Computed values

compound & symmetry & case & functional & work function Φ [eV] & expt. \\
\hline
D03 TaW3 & - & (100) face, 2 W termination above TaW & r²SCAN & 4.10 & - \\
La2AuSn2 & C2/m & (20-1) surface, ending in La over LaSn & r²SCAN & 2.82 & - \\
Mg2Ir5GaB2 & P4/mbm & (110) surface, ending in half a plane of Ga over MgIr2 & r²SCAN & 4.46 & - \\
NaCl-type lanthanum monotelluride & - & (111) face, a half layer of Te termination above La & r2SCAN+rVV10 & 4.11 & - \\
C3 Ta2 Ti2 & #12 & (100) face, C termination above Ta & r²SCAN & 5.58 & - \\
Ba4 Ca1 Sr8 & #166 & (10-113) face, Ba4 Ca1 Sr8 termination above Ba4 Ca1 Sr8 & r²SCAN & 2.49 & - \\
Al1 Mn1 Si1 & #107 & (101) face, Si termination above Mn & r²SCAN & 4.95 & - \\
Al7 O16 Sr6 & #220 & (211) face, a half layer of O termination above O and SrO2 & r²SCAN & 3.29 & - \\
C3 Ti3 V1 & #63 & (110) face, V termination above TiC2 & r²SCAN & 2.92 & - \\
AlB2-type ScB2 & P6/mmm & (0001) surface, ending in Sc over 2 B & r²SCAN & 3.97 & ScB2 (P6/mmm): work function = 2.9 eV (Richardson constant 4.6 A/cm2K2) \\
Hg1 In4 Te3 & #31 & (010) face, In2Te2 termination above Te & r2SCAN+rVV10 & 4.48 & - \\
Hf3 N8 Y5 & #166 & (01-12) face, Y2Hf2N4 termination above 2 N & r²SCAN & 1.77 & - \\